First-principles data

With HSE06 + SOC, we obtain for holes in AgSO3F in P21 a Seebeck coefficient at 900 K and a carrier concentration of 1e+18 cm⁻³ of 780 uV/K, a Seebeck coefficient at 900 K and a carrier concentration of 1e+19 cm⁻³ of 582 uV/K, a Seebeck coefficient at 900 K and a carrier concentration of 1e+20 cm⁻³ of 383 uV/K and a Seebeck coefficient at 900 K and a carrier concentration of 1e+21 cm⁻³ of 182 uV/K. With HSE06 + SOC, we obtain for holes in La3SnO6 in Cmc21 a Seebeck coefficient at 900 K and a carrier concentration of 1e+18 cm⁻³ of 2 uV/K, a Seebeck coefficient at 900 K and a carrier concentration of 1e+19 cm⁻³ of 2 uV/K, a Seebeck coefficient at 900 K and a carrier concentration of 1e+20 cm⁻³ of 3 uV/K and a Seebeck coefficient at 900 K and a carrier concentration of 1e+21 cm⁻³ of -1 uV/K. Calculations on mobile electrons in In4B6O15 in #146 with r2SCAN + SOC yield a Seebeck coefficient at 900 K and a carrier concentration of 1e+18 cm⁻³ of -560 uV/K, a Seebeck coefficient at 900 K and a carrier concentration of 1e+19 cm⁻³ of -362 uV/K and a Seebeck coefficient at 900 K and a carrier concentration of 1e+20 cm⁻³ of -177 uV/K. Calculations on p-type transport in ordered Mg0.75Cd0.25Te in #215 with r2SCAN + SOC yield a Seebeck coefficient at 900 K and a carrier concentration of 1e+18 cm⁻³ of 691 uV/K, a Seebeck coefficient at 900 K and a carrier concentration of 1e+19 cm⁻³ of 493 uV/K, a Seebeck coefficient at 900 K and a carrier concentration of 1e+20 cm⁻³ of 298 uV/K and a Seebeck coefficient at 900 K and a carrier concentration of 1e+21 cm⁻³ of 129 uV/K.